Simulation summary

CrB, (100)-cut slab, ca. 9 Å thick, outermost chromium exchanged for tantalum
functional: r2SCAN
DOS within ~0.2 eV of EF: 0.636 states/eV per atom

La₃RhAg₂In₃ (space group P-62m)
functional: PBEsol
DOS within ~0.2 eV of EF: 0.933 states/eV per atom
G_Hill: 24.73 GPa
Hill-averaged Young's modulus: 66.63 GPa
elastic stiffness constant C11: 96.67 GPa
elastic stiffness constant C12: 49.23 GPa
elastic stiffness constant C13: 66.91 GPa

VNiGa (space group P-6m2), (11-20) surface, 10.1 Å film
functional: MS-PBEl
DOS within ~0.2 eV of EF: 1.068 states/eV per atom

BaCaZnIn (space group F-43m), (110) surface, 11.1 Å film
functional: PBEsol
remark: doubtful
DOS within ~0.2 eV of EF: 0.797 states/eV per atom

NbW₃S₈ (space group Pm), 2D sheet, 2-layer slab
functional: r2SCAN+D3(BJ)
DOS within ~0.2 eV of EF: 0.273 states/eV per atom

Nb₂Au₃ (space group I4/mmm)
functional: HSE06
DOS within ~0.2 eV of EF: 0.543 states/eV per atom

GdSn₂ (010) surface (space group Cmcm), 8.1 Å thick film
functional: v2-sregTM
DOS within ~0.2 eV of EF: 0.677 states/eV per atom
electron spin polarization in an energy window around EF: -27.81 %
largest local magnetic moment (spin contribution): 6.878 μ_B

YS, (001) film, about 11 Å thick
functional: PBEsol
DOS within ~0.2 eV of EF: 0.511 states/eV per atom

Nb₃Ge₂ (100) surface (space group P4/mbm), 13.6 Å thick film
functional: optB88-vdW
DOS within ~0.2 eV of EF: 0.659 states/eV per atom

Ti₂Nb₂C₃N (space group R-3m)
functional: r2SCAN+SOC
DOS within ~0.2 eV of EF: 0.328 states/eV per atom

Ti₂VSn₂S₁₀ (space group C2/m), 2D sheet, 2-layer slab
functional: LDA
DOS within ~0.2 eV of EF: 0.342 states/eV per atom
electron spin polarization in an energy window around EF: 79.00 %
largest local magnetic moment (spin contribution): 0.939 μ_B

Hf₄NiGe₄ (110) surface (space group C2/m), 3.5 Å thick film
functional: HSE06
DOS within ~0.2 eV of EF: 0.501 states/eV per atom

Nb₂CrRu (110) surface (space group P4/mmm), 8.7 Å thick film
functional: r2SCAN
remark: doubtful: the cells may be in different spin or electronic states, so their differences needn't come from the stated change
DOS within ~0.2 eV of EF: 1.032 states/eV per atom

CaY₂As₂ (100) surface (space group P4/mbm), 11.6 Å thick film
functional: HLE17
DOS within ~0.2 eV of EF: 0.463 states/eV per atom

YRh₂Ga₂ (100) surface (space group P4/nmm), 6.3 Å thick film
functional: HISS
DOS within ~0.2 eV of EF: 0.320 states/eV per atom

Ti₂Ru (100) surface (space group I4/mmm), 6.1 Å thick film
functional: r2SCAN
DOS within ~0.2 eV of EF: 1.134 states/eV per atom

V₃W₃Cr₂ (010) surface (space group Immm), 8.5 Å thick film
functional: r2SCAN
remark: doubtful
DOS within ~0.2 eV of EF: 0.750 states/eV per atom

Ba₄AgGe (001) surface (space group C2/c), 6.2 Å thick film
functional: rev-vdW-DF2
DOS within ~0.2 eV of EF: 0.864 states/eV per atom

Ta₃W₂Mo (space group P2/m)
functional: PBEsol
DOS within ~0.2 eV of EF: 0.706 states/eV per atom
G_Hill: 91.94 GPa
Hill-averaged Young's modulus: 246.2 GPa
Hill-averaged Poisson ratio: 0.339
longitudinal acoustic velocity (polycrystalline average): 4.727 km/s
transverse sound velocity vt of the polycrystalline aggregate: 2.332 km/s

Nb₄CoAs (101) surface (space group P4/mcc), 3.9 Å thick film
functional: vdW-DF-C09
DOS within ~0.2 eV of EF: 0.991 states/eV per atom

Ca₄Ga₂Al (10-11) surface (space group R-3m), 13.1 Å thick film
functional: LDA
DOS within ~0.2 eV of EF: 0.950 states/eV per atom

Ti₂RuNi₂Al₅ (space group P4/mmm)
functional: HISS
DOS within ~0.2 eV of EF: 0.362 states/eV per atom

ScZr₃Cu₄ (110) surface (space group P4/mmm), 4.5 Å thick film
functional: HSE06
DOS within ~0.2 eV of EF: 0.724 states/eV per atom

Co₂Ni₃Cu (0001) surface (space group P-3m1), 6.1 Å thick film
functional: SOGGA
DOS within ~0.2 eV of EF: 1.416 states/eV per atom
largest local magnetic moment (spin contribution): 1.778 μ_B